Computed values

Compound  Symmetry  System  Functional  Result
YMg14Hf  Amm2  -  r2SCAN meta-GGA  Y 4d projected DOS at the Fermi level (states/eV per Y atom) 1.38; Hf 5d projected DOS at the Fermi level (states/eV per Hf atom) 1.75
Rb2Cd3Sn2S8  P-1  Sn-119 Mossbauer data  r2SCAN+rVV10  Sn IS vs. CaSnO3 or SnO2 1.35 mm/s; quadrupole splitting ΔE_Q of Sn -0.84 mm/s; Sn-site V_zz 9.49 ×10²¹ V/m²; Sn quadrupolar asymmetry parameter η_Q 0.66